When an O atom (bonded to 3 In and 1 Zn; 3.34 Å from the defect) at interstitial H (charge -1; as a hydroxyl; nearest metals Ga at 2.4 Å, Ga at 2.4 Å, In at 2.6 Å, In at 2.7 Å and In at 2.9 Å) in a-InGaZnO4 (cooling rate 3 K/ps) is calculated with LAK on r²SCAN geometries (remark: such values missed their lab check; a learned potential made the glass; metals trap two of the electrons, and in HSE06 such forms are almost never as stable as charge +1), the quadrupole coupling C_Q of ¹⁷O is 2.85 MHz.